Computed values

With HSE06, we obtain for Na$_{2}$CdGeTe$_{2}$Se$_{2}$ (space group C2) a conduction-band effective mass of 0.18 m0.
With r²SCAN, we obtain for Rh$_{3}$CoGa$_{2}$ (space group P2/m) a lowest zone-center optical phonon frequency (negative if imaginary) of 86.70 cm-1.
Calculations on K$_{2}$PtSe$_{2}$ (space group Immm) with PBEsol yield an average volume per atom of 26.4 Å3/atom.
Calculations on Cs$_{2}$CaS$_{2}$O$_{8}$ (space group R$\bar{3}$m) with TASK (remark: doubtful) yield a conduction-band effective mass of 2.29 m0.
Calculations on In$_{4}$PAs$_{2}$Sb (space group R3m) with MACE-MPA-0 (machine-learned potential) (remark: without LO-TO splitting) yield a highest Γ-point phonon frequency of 296 cm-1.
Calculations on Ga$_{2}$Si$_{2}$S$_{3}$O$_{3}$ (space group P1) with PBEsol yield an average volume per atom of 15.9 Å3/atom.
Calculations on Nb$_{2}$GaC (space group R$\bar{3}$m) with HISS (remark: doubtful: it includes the strain energy of another functional's geometry) yield an energy per atom referenced to the R3m structure of 97.50 meV atom⁻¹.
Calculations on Cs$_{2}$KLa$_{3}$Te$_{6}$ (space group C2/m) (cell parameters taken from Cs$_{2}$KAc$_{3}$Te$_{6}$) with HSE06 yield a calculated band-gap energy of 2.44 eV.